HSE06 predicts that O_i near the a-HfO2/a-InGa3Zn2O8 interface (4.1 Å into the amorphous HfO2 from interface 2, bonded to 2 Hf + 1 O at charge 0, bonded to 5 Hf at charge -2) (remark: one site in one model; a metastable level; its depth differs with its charge; this method missed its lab check) has a transition level above valence band of amorphous InGa3Zn2O8 (0/-1) of 2.12 eV, a transition level below conduction band of amorphous InGa3Zn2O8 (0/-1) of 0.74 eV, a transition level above valence band of amorphous HfO2 (0/-1) of 2.02 eV and a transition level below conduction band of amorphous HfO2 (0/-1) of 3.53 eV.